DFT results

At the r2SCAN level, Gd2Ru2O7 (Fd-3m) shows a Vzz(Gd) of -23.9 ×10²¹ V/m², a gadolinium electric field gradient (EFG) asymmetry parameter of 0.07, an absolute value of the nuclear quadrupole coupling constant of gadolinium of 733 MHz, a Gd NQR frequency ν_NQR (highest line) of 367 MHz, a Vzz(Ru) of -16.4 ×10²¹ V/m² and a ruthenium electric field gradient (EFG) asymmetry parameter of 0.07.

According to r2SCAN+rVV10, C15H11NO2 (P-1) has a Vzz(N) of -6.79 ×10²¹ V/m², a nitrogen electric field gradient (EFG) asymmetry parameter of 0.17, an absolute value of the nuclear quadrupole coupling constant of nitrogen of 3.35 MHz and a N NQR frequency ν_NQR (highest line) of 2.66 MHz.